formula, case, functional, remark, result
"In-Ga-Zn oxide (amorphous, 3:1:2 metal atomic ratio)", "O atom (bonded to 2 In and 2 Zn; 3.20 Å from the defect) at an O vacancy (charge 0; the missing O was bonded to 1 In, 1 Ga and 2 Zn; nearest metals Ga at 1.7 Å, Zn at 1.8 Å, Zn at 1.9 Å, In at 2.6 Å and Ga at 3.3 Å)", HSE06 on r2SCAN geometries, such values missed their lab check; a learned potential made the glass, quadrupole coupling C_Q of ¹⁷O -1.82 MHz
reaction Ru(cyclo[C(CH(CH2)(CH3))CHCHC(CH3)CHCH])* → Ru* + cyclo[C(CH(CH2)(CH3))CHCHC(CH3)CHCH]* on Ru(10-15), -, rev-vdW-DF2, "the barrier may be far too high, as the path may not begin at the reactant's lowest pose", Ru-C distance in the transition state (breaking bond) 3.01 Å; magnitude of the transition state's imaginary frequency (rigid slab) 254 cm-1; net Bader charge on the adsorbate in the transition state -0.65 e; zero-point correction to the forward barrier -0.10 eV